Computed values

At the r²SCAN ΔSCF level, an In atom (with a share of the trapped electrons; neighbours O at 2.13, 2.13, 2.23 and 2.33 Å; nearest metal In at 2.85 Å; 3.5 Å from the defect) at interstitial H (charge -1; as a hydroxyl; nearest metals Zn at 2.5 Å, In at 2.6 Å, In at 2.9 Å, In at 2.9 Å and In at 3.0 Å) in indium zinc oxide (amorphous, 5 In per 1 Zn) (remark: not checked against measurements; a learned potential made the glass; it may ionize in a larger cell; metals trap two of the electrons, and in HSE06 such forms are almost never as stable as charge +1; without the cell's charged background, about 0.2 eV higher per unit of positive charge) shows a ΔEB(In 3d) with respect to the pristine-film In average of -0.29 eV.
According to LAK ΔSCF on r²SCAN geometries, an In atom (neighbours O at 2.14, 2.17, 2.18, 2.25 and 2.28 Å; H at 1.85 Å; nearest metal In at 3.21 Å; 1.85 Å from the defect) at interstitial H (charge -1; as H on metal; nearest metals In at 1.9 Å, In at 2.8 Å, In at 2.8 Å, In at 3.1 Å and In at 3.5 Å) in In2O3 in the amorphous state (remark: not checked against measurements; a learned potential made the glass; usually not the lowest form at this charge; without the cell's charged background, about 0.2 eV higher per unit of positive charge) has a ΔEB(In 3d) with respect to the pristine-film In average of -0.35 eV.
According to HSE06 ΔSCF on r²SCAN geometries, the Sn_In–C_P pair in zinc-blende indium monophosphide (#216) (charge 0, atom: In with 1 C at 2.27 Å and 3 P at 2.59 to 2.60 Å, 2.3 Å from the defect) (remark: such values missed their lab check, which had only other elements; one k-point can split like atoms by about 0.3 eV) has a ΔEB(In 3d) relative to the perfect crystal of -0.14 eV.
At the HSE06 ΔSCF on r²SCAN geometries level, an In atom (with a share of the trapped electrons; neighbours O at 2.13 and 2.21 Å; nearest metal Ga at 3.15 Å; 2.82 Å from the defect) at interstitial H (charge -1; as a hydroxyl; nearest metals Ga at 2.4 Å, In at 2.7 Å, In at 2.8 Å, Ga at 3.0 Å and Ga at 3.1 Å) in indium gallium oxide (amorphous, 1 In per 1 Ga) (remark: not checked against measurements; a learned potential made the glass; it may ionize in a larger cell; metals trap two of the electrons, and in HSE06 such forms are almost never as stable as charge +1; without the cell's charged background, about 0.2 eV higher per unit of positive charge) shows a ΔEB(In 3d) with respect to the pristine-film In average of -0.99 eV.
According to LAK ΔSCF on r²SCAN geometries, the nearest metal to an H on metal at an O vacancy holding one H (charge -1; with two electrons trapped on metals) in amorphous In-Ga-Zn oxide (In:Ga:Zn = 2:1:2) (remark: not checked against measurements; a learned potential made the glass; without the cell's charged background, about 0.2 eV higher per unit of positive charge; most sites may ionize in a larger cell; some sites aren't minima in HSE06; some sites include a lasting rearrangement of the glass; most sites are probably less stable than at charge +1) has an In 3d XPS binding-energy shift from the element's average in the defect-free film (mean over 10 In-occupied sites) of -0.13 eV, a minimum In 3d core-level shift (CLS) across 10 In sites, referenced to the mean In binding energy in the defect-free film of -0.42 eV, an In 3d BE shift vs. the defect-free film's In mean (highest of 10 sites occupied by In) of 0.21 eV, an In 3d XPS binding energy shift from the indium average of the defect-free film, mean of the 3 sites coordinated to 4 O and 1 H of -0.18 eV and an In 3d XPS binding energy shift from the indium average of the defect-free film, mean of the 7 sites coordinated to 5 O and 1 H of -0.11 eV.
At the r²SCAN ΔSCF level, an In atom (with a share of the trapped electrons; neighbours O at 2.19 and 2.22 Å; nearest metal Ga at 3.28 Å; 2.49 Å from the defect) at an O vacancy holding one H (charge -1; as H on metal; the missing O was bonded to 1 In and 2 Ga; nearest metals Ga at 1.8 Å, Ga at 2.0 Å, In at 2.5 Å, Zn at 3.3 Å and Ga at 3.4 Å) in amorphous In-Ga-Zn oxide (In:Ga:Zn = 1:4:1) (remark: not checked against measurements; a learned potential made the glass; it may ionize in a larger cell; metals trap two of the electrons, and in HSE06 such forms are almost never as stable as charge +1; without the cell's charged background, about 0.2 eV higher per unit of positive charge) shows a ΔEB(In 3d) with respect to the pristine-film In average of -1.07 eV.
At the LAK ΔSCF on r²SCAN geometries level, an In atom (neighbours O at 2.04, 2.09, 2.30 and 2.37 Å; H at 1.73 Å; nearest metal In at 3.34 Å; 1.73 Å from the defect) at an O vacancy holding two H (charge 0; as two H on metals; the missing O was bonded to 3 In; nearest metals In at 1.9 Å, In at 2.1 Å, In at 2.3 Å, In at 3.1 Å and Ga at 3.4 Å) in amorphous indium gallium zinc oxide with an atomic ratio of In:Ga:Zn = 2:1:1 (remark: not checked against measurements; a learned potential made the glass) shows a ΔEB(In 3d) with respect to the pristine-film In average of 0.15 eV.
At the HSE06 ΔSCF on r²SCAN geometries level, an In atom (neighbours O at 2.06, 2.08, 2.11, 2.12 and 2.23 Å; nearest metal Zn at 3.19 Å) in amorphous indium gallium zinc oxide with an atomic ratio of In:Ga:Zn = 1:3:6 (no defects, quench #5) (remark: not checked against measurements; a learned potential made the glass) shows a ΔEB(In 3d) with respect to the pristine-film In average of -0.01 eV.